Calculated properties

| Compound | Symmetry | Theory | Remark | Direct absorption onset at α = 1 μm⁻¹ [eV] | Calculated absorption onset relative to the band gap [eV] | Direct absorption onset at α = 10 μm⁻¹ [eV] | α_dir(589 nm) [per μm] | Ideal solar cell efficiency η (thickness L = 0.5 μm, direct absorption) [%] |
|---|---|---|---|---|---|---|---|---|
| Cs4Mg3Cl10 | I4/mmm | r²SCAN+rVV10 shifted to the HSE06 gap | - | 6.10 | 0.26 | 7.20 | 0.00 | 0.0 |
| Dion–Jacobson layered perovskite CsSr2Nb3O10 | - | r²SCAN shifted to the HSE06 gap | - | 4.02 | 1.13 | 5.06 | 0.00 | 0.0 |
| PtAl2Br8 | C2/m | r²SCAN+rVV10 shifted to the HSE06 gap | - | 3.40 | 0.14 | 4.08 | 0.00 | 1.2 |
| Rb2TlZnCl5 | I4/mcm | r²SCAN shifted to the HSE06 gap+SOC | - | 4.69 | 0.00 | 4.84 | 0.00 | 0.0 |
| Nb2SbO7F | Cmmm | r²SCAN shifted to the HSE06 gap | - | 3.90 | 0.73 | 4.10 | 0.00 | 0.1 |
| AgGa(SeO4)2 | P-3 | r²SCAN shifted to the HSE06 gap | - | 5.04 | 0.92 | 5.91 | 0.00 | 0.0 |
| MnBr2 | P-3m1 | r²SCAN+U+rVV10 shifted to the HSE06 gap | - | 4.90 | 0.79 | 5.49 | 0.00 | 0.0 |
| Ca4PCl5 | C2/m | r²SCAN+rVV10 shifted to the HSE06 gap | - | 2.81 | 0.03 | 3.91 | 0.00 | 6.6 |
| Th2H2TeS2 | R-3m | r²SCAN shifted to the HSE06 gap+SOC | - | 3.16 | 0.00 | 3.48 | 0.00 | 3.0 |
| β-K2CO3 | C2/c | r²SCAN shifted to the HSE06 gap | - | 7.23 | 1.44 | 8.37 | 0.00 | 0.0 |
| NH4SmHP3O10 | P-1 | r²SCAN+rVV10 shifted to the HSE06 gap | 4f levels left out | 8.20 | 0.71 | 8.68 | 0.00 | 0.0 |
| Na4Tb3ScS8 | R-3m | r²SCAN shifted to the HSE06 gap | 4f levels left out | 3.64 | 0.66 | 3.88 | 0.00 | 1.2 |
| SrNp(PO4)2 | Cmce | r²SCAN shifted to the HSE06 gap | - | 3.85 | 0.04 | 5.05 | 0.00 | 0.2 |
| La2BiAsO6 | Cmc2_1 | r²SCAN shifted to the HSE06 gap | - | 4.00 | 0.52 | 4.63 | 0.00 | 0.1 |
| Pb5Ge3O11 | P3 | r²SCAN shifted to the HSE06 gap | - | 3.59 | 0.06 | 4.60 | 0.00 | 0.7 |
| IrF3 | C2/m | r²SCAN+rVV10 shifted to the HSE06 gap | - | 3.99 | 0.28 | 4.40 | 0.00 | 0.0 |
| KNaLaTaO5 | P4/nmm | r²SCAN shifted to the HSE06 gap | - | 5.86 | 0.71 | 6.43 | 0.00 | 0.0 |
| TlPb3Br7 | C2/m | r²SCAN shifted to the HSE06 gap+SOC | - | 2.99 | 0.17 | 3.06 | 0.00 | 4.4 |
| MgMn3Se4 | Pmn21 | r²SCAN+rVV10 shifted to the HSE06 gap | - | 3.22 | 0.04 | 3.57 | 0.00 | 2.6 |
| NaLi3(NH2)4 | I-4 | r²SCAN shifted to the HSE06 gap | - | 4.35 | 0.18 | 5.42 | 0.00 | 0.0 |
| Na(NH3)I | P2_1/m | r²SCAN+rVV10 shifted to the HSE06 gap | - | 4.71 | 0.09 | 5.65 | 0.00 | 0.0 |
| BaCoP2O7 | P2_1/c | r²SCAN+U shifted to the HSE06 gap | - | 4.95 | 0.07 | 6.74 | 0.00 | 0.0 |
| RbPu(SO4)2 | P2/c | r²SCAN shifted to the HSE06 gap | - | 3.69 | 0.02 | 6.70 | 0.00 | 0.2 |
| Li5CuS3 | C2/c | r²SCAN shifted to the HSE06 gap | - | 3.52 | 0.06 | 3.96 | 0.00 | 1.2 |
| Tl2CdBr3F | Immm | r²SCAN+rVV10 shifted to the HSE06 gap | - | 3.59 | 0.32 | 4.37 | 0.00 | 0.8 |
| Ca2Ga2Sn2O9 | Pbcn | r²SCAN shifted to the HSE06 gap | - | 4.53 | 0.29 | 5.23 | 0.00 | 0.0 |
| KTlSiF6 | P312 | r²SCAN shifted to the HSE06 gap | - | 6.76 | 0.02 | 7.21 | 0.00 | 0.0 |
| UO2F2 | R-3m | r²SCAN shifted to the HSE06 gap+SOC | - | 4.83 | 0.39 | 6.83 | 0.00 | 0.0 |
| C3H9IN6O | P-1 | r²SCAN+rVV10 shifted to the HSE06 gap | - | 4.68 | 0.03 | 4.76 | 0.00 | 0.0 |
| K2CdCr2O8·2H2O | P-1 | r²SCAN shifted to the HSE06 gap | - | 4.30 | 0.16 | 4.39 | 0.00 | 0.0 |
| PuBrCl2 | Cc | r²SCAN+rVV10 shifted to the HSE06 gap | - | 3.35 | 0.08 | 3.85 | 0.00 | 2.0 |
| C4H6N2O | C2/c | r²SCAN+rVV10 shifted to the HSE06 gap | - | 5.87 | 0.11 | 5.95 | 0.00 | 0.0 |